First-principles data

LaMnO₄ (I4₁/a)
functional: PBE
V/N: 13.5 Å^3/atom